First-principles data

Within PBE+D4, Ba2ZnSb2 (Ibam) (remark: doubtful: it includes the strain energy of another functional's geometry) is found to have a heat of formation of -0.8 eV per atom.

SnVGe₂ (tin vanadium germanide) (Pmm2, no. 25) was studied in MACE-MPA-0 (machine-learned potential), where its heat of formation equals 0.4 eV per atom.

Within DFT-PBEsol, Hf₂TiN₂O (I4/mmm, no. 139) is found to have a heat of formation of -2.1 eV per atom.

Within DFT-r2SCAN, Ti2W2CN (I-4m2) is found to have a heat of formation of -0.6 eV per atom.

Mn2GaAlSn2 (P4mm) was studied in SCAN (remark: doubtful: it includes the strain energy of another functional's geometry), where its heat of formation equals -0.1 eV per atom.

MoFeCo₂P₂ (molybdenum iron cobalt phosphide) (P-62m, no. 189) was studied in DFT-r2SCAN (remark: doubtful), where its heat of formation equals -0.5 eV per atom.

MgHfO₃ (magnesium hafnium oxide) (P4mm, no. 99) was studied in DFT (LDA), where its heat of formation equals -3.2 eV per atom.

YSc2In2N5 (R-3m) was studied in PET-MAD-S 1.6 (machine-learned potential), where its heat of formation equals -1.3 eV per atom.

Within DFT-PBEsol, ZnGa₂S₂Se₂ (Cmm2, no. 35) (remark: doubtful: it includes the strain energy of another functional's geometry) is found to have a heat of formation of -0.7 eV per atom.

Within PET-MAD-S 1.6 (machine-learned potential), Cd₇S₂Se₅ (Immm, no. 71) (ordered, space group Immm, 29% unlike pairs) is found to have a heat of formation of -0.7 eV per atom.

intermetallic Pd₅AuSn₂ (Amm2, no. 38) was studied in revTPSS (remark: doubtful: it includes the strain energy of another functional's geometry), where its heat of formation equals -0.5 eV per atom.

Within SCAN, InB2N2Sb (Cm) (remark: doubtful: it includes the strain energy of another functional's geometry) is found to have a heat of formation of 0.1 eV per atom.

Within DFT (LDA), SnPb₃Se₃Te (P4mm, no. 99) (remark: doubtful: it includes the strain energy of another functional's geometry) is found to have a heat of formation of -0.4 eV per atom.

Within DFT-PBE, Mn₆Ni₁₆As₇ (manganese nickel arsenide) (Fm-3m, no. 225) is found to have a heat of formation of -0.2 eV per atom.

Within DFT-PBE, Pd2Ir2GeSi (P-6m2) (remark: doubtful: it includes the strain energy of another functional's geometry) is found to have a heat of formation of -0.1 eV per atom.

ordered Sn₀.₇₅Ge₀.₂₅S₂ (P2/m, no. 10) was studied in PBE+D3, where its heat of formation equals -0.4 eV per atom.

Within DFT-r2SCAN, Ga4PAs3 (P-43m) is found to have a heat of formation of -0.5 eV per atom.

BaPbSn₂O₆ (barium lead tin oxide) (I4mm, no. 107) was studied in revTPSS, where its heat of formation equals -1.9 eV per atom.

GaBNAs (P-6m2, no. 187) was studied in PBE+D3(BJ), where its heat of formation equals 0.2 eV per atom.

InLi₃Se₂ (indium lithium selenide) (Cmme, no. 67) was studied in DFT-PBE (remark: doubtful: it includes the strain energy of another functional's geometry), where its heat of formation equals -0.7 eV per atom.

ordered Ta₀.₅Nb₀.₅N (Imm2, no. 44) was studied in DFT-PBE, where its heat of formation equals -1.1 eV per atom.

Within DFT-r2SCAN, Cd7HgSe8 (P3m1) is found to have a heat of formation of -0.7 eV per atom.

Within MS2, WAs (tungsten arsenide) (I4₁md, no. 109) is found to have a heat of formation of 0.1 eV per atom.

LuLaTa₂O₈ (lutetium lanthanum tantalum oxide) (P2, no. 3) was studied in DFT-PBE (remark: doubtful: it includes the strain energy of another functional's geometry), where its heat of formation equals -3.2 eV per atom.